With r2SCAN+rVV10, we obtain for a bilayer of SnSSe (Se-Sn-S from the bottom) on PtSe2 in AbC BcA stacking (sites lettered from the bottom, anions in capitals, strained to a common lattice) (remark: not checked against measurements) a VBM relative to the vacuum level above (at 0.31 of the way from Γ to K) of -6.155 eV, a VBM weight on layer 1 from the bottom of 84 %, a VBM weight on layer 2 from the bottom of 16 %, a M-point conduction-band minimum (CBM) measured from the upper-surface vacuum level of -5.342 eV, a fraction of the CBM state localized on layer 1 from the bottom of 3 % and a fraction of the CBM state localized on layer 2 from the bottom of 97 %. With LDA, we obtain for a bilayer of SnSSe (S-Sn-Se from the bottom) on SnSe$_2$ in AbC AcB stacking (stacking order: bottom → top, anions: uppercase, in-plane lattices: strained to match) (remark: not checked against measurements) a valence band maximum with respect to the top-surface vacuum level of -5.799 eV and an energy of the conduction band bottom with the top-side vacuum level set to zero of -5.380 eV. With PBEsol with spin-orbit coupling, we obtain for an α-In2Se3-type monolayer of AlInSe2Te (Se-Al-Te-In-Se from the bottom) (the polar form is the one with its fourfold metal below, in the reversed form with its fourfold metal above, on the polar form's lattice) (remark: not checked against measurements; the polar form is unstable) a valence band maximum at the Γ point with respect to the top-surface vacuum level of -4.482 eV and an energy of the conduction band bottom at the zone centre with the top-side vacuum level set to zero of -4.147 eV. Calculations on an antiparallel bilayer of H-WTe2 on PtS2 in AbC BaB stacking (stacking order: bottom → top, anions: uppercase, in-plane lattices: strained to match) with LDA (remark: not checked against measurements) yield a valence band maximum with respect to the top-surface vacuum level of -4.993 eV and an energy of the conduction band bottom with the top-side vacuum level set to zero of -4.498 eV. With optB86b-vdW, we obtain for monolayer HfSe2 on a polar monolayer of α-In2Se3-type In2Te3 (2×2 on √3×√3 cells, rotated by 30°, the polar layer strained to fit, the polar layer's dipole away from HfSe2, which lies on its sixfold side) (remark: not checked against measurements) a valence band maximum with respect to the top-surface vacuum level of -5.633 eV and an energy of the conduction band bottom with the top-side vacuum level set to zero of -5.161 eV. With HSE06 on r2SCAN+rVV10 geometries, we obtain for an AbC BaC-stacked antiparallel heterobilayer of MgCl$_2$ on ZrS$_2$ (stacking order: bottom → top, anions: uppercase, in-plane lattices: strained to match) (remark: not checked against measurements) a valence band maximum at the Γ point with respect to the top-surface vacuum level of -7.011 eV, a VBM weight on layer 1 from the bottom of 100 %, a VBM weight on layer 2 from the bottom of 0.00 %, a M-point conduction-band minimum (CBM) measured from the upper-surface vacuum level of -5.073 eV, a fraction of the CBM state localized on layer 1 from the bottom of 100 % and a fraction of the CBM state localized on layer 2 from the bottom of 0.00 %. With LDA, we obtain for a bilayer of H-MoSTe (Te-Mo-S from the bottom) on MoSe2 in AbA BcB stacking (sites lettered from the bottom, anions in capitals, strained to a common lattice) (remark: not checked against measurements) a valence band maximum with respect to the top-surface vacuum level of -6.188 eV and an energy of the conduction band bottom with the top-side vacuum level set to zero of -5.373 eV. With HSE06 on r2SCAN+rVV10 geometries, we obtain for monolayer CdCl$_2$ on monolayer ZrSe$_2$ (parallel, AbC BcA stacking) (stacking order: bottom → top, anions: uppercase, in-plane lattices: strained to match) (remark: not checked against measurements) a valence band maximum at the Γ point with respect to the top-surface vacuum level of -6.185 eV, a VBM weight on layer 1 from the bottom of 100 %, a VBM weight on layer 2 from the bottom of 0.00 %, a M-point conduction-band minimum (CBM) measured from the upper-surface vacuum level of -4.967 eV, a fraction of the CBM state localized on layer 1 from the bottom of 100 % and a fraction of the CBM state localized on layer 2 from the bottom of 0.00 %. Calculations on a bilayer of GaSe-type Ga2SSe (S-Ga-Ga-Se from the bottom) on SnS2 in AbC BccB stacking (stacking order: bottom → top, anions: uppercase, in-plane lattices: strained to match) with rev-vdW-DF2 with spin-orbit coupling (remark: not checked against measurements) yield a VBM relative to the vacuum level above (at 0.24 of the way from Γ to K) of -5.973 eV, a VBM weight on layer 1 from the bottom of 10 %, a VBM weight on layer 2 from the bottom of 90 %, a M-point conduction-band minimum (CBM) measured from the upper-surface vacuum level of -5.174 eV, a fraction of the CBM state localized on layer 1 from the bottom of 97 % and a fraction of the CBM state localized on layer 2 from the bottom of 3 %. With HSE06 on r2SCAN+rVV10 geometries, we obtain for a bilayer of HfSSe (Se-Hf-S from the bottom) on GaSe in AbbA BcA stacking (sites lettered from the bottom, anions in capitals, strained to a common lattice) (remark: not checked against measurements) a VBM relative to the vacuum level above (at 0.17 of the way from Γ to K) of -6.193 eV, a VBM weight on layer 1 from the bottom of 85 %, a VBM weight on layer 2 from the bottom of 15 %, a M-point conduction-band minimum (CBM) measured from the upper-surface vacuum level of -4.765 eV, a fraction of the CBM state localized on layer 1 from the bottom of 0.00 % and a fraction of the CBM state localized on layer 2 from the bottom of 100 %. Calculations on a 4-layer GaSe slab in the AbbA/CaaC/AbbA/BaaB stacking order (stacking sequence read from the bottom up, capital letters denote anions) with r2SCAN+rVV10 (remark: not checked against measurements) yield a VBM relative to the vacuum level above (at 0.07 of the way from Γ to K) of -5.501 eV, a VBM weight on layer 1 from the bottom of 14 %, a VBM weight on layer 2 from the bottom of 36 %, a VBM weight on layer 3 from the bottom of 36 %, a VBM weight on layer 4 from the bottom of 14 % and an energy of the conduction band bottom at the zone centre with the top-side vacuum level set to zero of -3.785 eV. Calculations on the AbA–BcB stacking of bilayer MoSSe with its Se-Mo-S sheets in Se-to-Se contact (under +2% biaxial strain, stacking listed bottom to top, anions in uppercase) with LDA (remark: not checked against measurements) yield a valence band maximum with respect to the top-surface vacuum level of -5.921 eV and an energy of the conduction band bottom with the top-side vacuum level set to zero of -4.856 eV.